Simulation summary

Within HSE06@PBE, CdZnTe2 [P3m1] is found to have a calculated band gap of 1.35 eV.

A two-dimensional structure of HfSiTe (biaxially strained in-plane by +0.5%) was studied in WC (remark: doubtful), where its electron work function equals 4.63 eV.

A Hf-for-Zr substitution in C15 Mo2Zr [Fd-3m] (1-in-8 replacement) was studied in GGA-PBE, where its a-axis length equals 7.606 Å, its ⟨dNN⟩ (dopant site, 16-fold coordination) equals 3.184 Å and its volume change per atom equals -0.191 %.

NbO4W(0 1 0) surface [Cmmm] (14.2 Å thick layer) was studied in GGA-PBE, where its DOS within ~0.2 eV of EF equals 0.487 states/eV per atom.